monoclinic Cs3Au3Bi2 (space group C2/m, No. 12); DFT-r2SCAN; E_f -0.5 eV/atom
FeCoAl2 (space group P4/mmm), (101) surface; DFT-r2SCAN; work function φ 4.1 eV
tetragonal Sc4As3 (001) surface (space group I4/mmm, No. 139); r2SCAN+rVV10; surface energy 1.0 J/m²
tetragonal Sr7Sc2Ti4V2Sb2O17 (space group I4/mmm, No. 139); DFT-r2SCAN; maximum atomic magnetic moment μ_max 1.83 Bohr magnetons; magnetic polarization J 0.00 T; magnitude of the spin polarisation P at the Fermi energy 0.00 %; ferromagnetic stabilization energy relative to the lowest competing magnetic order -178 meV per magnetic atom
rhombohedral Sr4O3 (space group R-3m, No. 166); DFT-r2SCAN; average volume per atom 21 Å³ per atom
tetragonal IrOs2O6 (space group P42/mnm, No. 136); DFT-PBEsol; E_f -1.0 eV/atom
tetragonal Ca2NiCoN2 (space group P42/mnm, No. 136); DFT-r2SCAN; magnetization M 0.2 Bohr magnetons per atom
triclinic Y2TaTe5 (space group P-1, No. 2); r2SCAN+rVV10; mass density 6.38 g cm⁻³; energy relative to competing phases 63 meV per atom; cohesive energy 4.84 eV/atom; DOS(EF) 0.29 per eV per atom
orthorhombic Co4Rh5Pt (space group C2221, No. 20); DFT-r2SCAN; B0 242 GPa
trigonal Cu6Sn (space group P-3, No. 147); DFT-r2SCAN; average volume per atom 15 Å³ per atom
η-carbide W3Mn3C; DFT-r2SCAN; B0 206 GPa
orthorhombic MgFeAl2 (space group Cmcm, No. 63); DFT-r2SCAN; magnetization M 0.0 Bohr magnetons per atom
orthorhombic Ru2IrO5 (space group Pmn21, No. 31); DFT-r2SCAN; maximum atomic magnetic moment μ_max 0.73 Bohr magnetons
orthorhombic Cu4WSe5 (space group C2221, No. 20); r2SCAN+rVV10; average volume per atom 21 Å³ per atom
triclinic BaZn4O5 (space group P1, No. 1); DFT-r2SCAN; E_f -1.8 eV/atom
cubic CsCrN2 (space group Fd-3m, No. 227); DFT-r2SCAN; E_f -0.6 eV/atom
monoclinic Cr2Ge3O9 (space group C2/c, No. 15); DFT-r2SCAN; mass density 5.82 g cm⁻³; energy relative to competing phases 49 meV per atom; cohesive energy 5.15 eV/atom
monoclinic Zr2FeN (space group P21/m, No. 11); DFT-r2SCAN; B0 143 GPa
monoclinic Lu2SnO4 (space group P2/c, No. 13); r2SCAN+rVV10; average volume per atom 15 Å³ per atom
Ca3SnO4 (space group Pmc21); DFT-r2SCAN; average volume per atom 15 Å³ per atom
monoclinic BiWO4 (space group P21/c, No. 14); r2SCAN+U; mass density 9.24 g cm⁻³; energy relative to competing phases 45 meV per atom
monoclinic InNb2O6 (space group C2/m, No. 12); DFT-r2SCAN; B0 84 GPa
SiAs2Se5 (space group P-1); r2SCAN+rVV10; average volume per atom 27 Å³ per atom
triclinic GeTeS4 (space group P1, No. 1); r2SCAN+rVV10; mass density 3.19 g cm⁻³; energy relative to competing phases 80 meV per atom; cohesive energy 3.26 eV/atom